Computed values

Cs2Pb2Br3I3 (space group Cmmm), -0.75% biaxial strain in the (010) plane; SevenNet-0 (machine-learned potential); energy relative to the unstrained cell: 0.746 meV/atom; mean in-plane stress, positive in tension: -0.334 GPa
Co1 Ni3 Si4 Ti4 (space group Pm); DFT-LDA; volume: 12.4 Å³/atom
ordered PbSe0.75Te0.25 (space group C2/m), (100) plane strained biaxially by +0.75%; GFN1-xTB (tight binding); volume: 27.0 Å³/atom
Zr2SeTe3 (space group P3m1), -2.4% uniaxial strain along [1-100]; rVV10; theoretical band gap: 0.00 eV
Mg4 O8 Sn1 Zr1 (space group P2/m), (001) plane strained biaxially by +4.5%; r2SCAN meta-GGA; volume: 11.9 Å³/atom
Nb2 O5 (space group I4/mmm), under an applied pressure of 5 GPa; HSE06@PBE; theoretical band gap: 2.98 eV; vs lab value: Nb2 O5 (phase not stated): band gap = 3.4 eV (n-type)
Re1 Se4 V1 (space group P-6m2), lattice parameters set to MoReSe4 values; rev-vdW-DF2; density of states within about 0.2 eV of the Fermi level: 0.907 states/eV per atom; spin polarisation near the Fermi level: -13.48 %; largest spin moment on one atom: 0.406 μB
B2 O7 Pb1 Sc2 (space group R32); vdW-DF-cx (remark: doubtful: it includes the strain energy of another functional's geometry); energy of formation: -2.70 eV/atom
ordered Sn0.75Ge0.25O2 (space group Immm), (100) plane strained biaxially by +1%; HSE06@PBE; theoretical smallest direct gap: 2.687 eV
B1 O4 Sb1 (space group I41/amd); DFT (PBEsol); elastic constant C13: 161.0 GPa; elastic constant C33: 576.6 GPa; elastic constant C44: 130.4 GPa; Poisson's ratio (Hill average): 0.263; longitudinal speed of sound in a polycrystal: 8.027 km/s; transverse speed of sound in a polycrystal: 4.552 km/s
S3 Se5 Sn3 Ti1 (space group P3m1), biaxially strained by +1% in the (0001) plane, cell otherwise fixed; PBE+D3(BJ) (remark: doubtful: the gap is so narrow that the bands may be inverted); mean electron mass: 0.78 m_e
α-Ta; DFT (PBEsol); lattice constant a: 3.281 Å; density: 17.02 g/cm³; mean distance to the nearest neighbour: 2.841 Å; shortest distance from Ta to its first shell of neighbours: 2.841 Å; longest distance from Ta to its first shell of neighbours: 2.841 Å; vs lab value: a = 3.303 Å (cubic), density = 16.6 g/cm³ (cubic)
ordered Sn0.75Ge0.25Te0.75Se0.25 (space group R3m), biaxially strained by -3% in the (0001) plane, cell otherwise fixed; r2SCAN meta-GGA (remark: doubtful: so small a gap may close between the k-points); theoretical band gap: 0.09 eV
Al1 B1 N2 (space group P3m1); DFT-LDA; theoretical band gap: 4.05 eV
O9 Ru1 Sr3 Ti1 Zr1 (space group P3m1), -2.4% uniaxial deformation along [0001], cell otherwise fixed; DFT (PBEsol); net moment: 0.13 μB/atom
O2 Sc2 Se1 (space group I4/mmm); rSCAN; hole mass (harmonic mean over directions): 0.508 m_e